Calculated properties

formula  symmetry  case  method  remark  electron effective mass m* [m₀]
AlInSc2N4  P4mm  -  DFT (r2SCAN)  -  0.31
SbP  R3m  sheet, 1 layer  rVV10  -  0.26
CdMg2Se2Te  Cmc21  -  DFT (PBEsol)  -  0.15
Bi7SbO4S8  I4mm  -  r²SCAN+D3(BJ)  -  0.56
NaF3  R-3m  -  vdW-DF2  -  1.83
Ca2SnS2O2  Pbam  -  DFT (PBEsol)  -  0.34
Ca4Mg2As2BiSb  Cm  -  DFT (r2SCAN)  -  0.33
Ga2In3P5  C2  -  DFT (r2SCAN)  -  0.10
Ta3NbS10  P1  -  DFT (PBEsol)  doubtful: the gap is so narrow that the bands may be inverted  0.50
KRbGeF6  P3m1  -  WC  -  0.66
Sb2OSSe  C2/m  -  rev-vdW-DF2  -  0.27
In2TeSe  P-3m1  isolated sheet, 2 layers  rev-vdW-DF2  -  0.12
AlGaFe  I4mm  -  MGGAC  doubtful  1.91
SrCa3Ge2S8  C2  -  DFT (r2SCAN)  -  0.62
AcFBrI  R3m  isolated sheet, 1 layer  r²SCAN+D3(BJ)  -  0.60
Al5As3Sb2  Cm  -  MS0  doubtful  0.36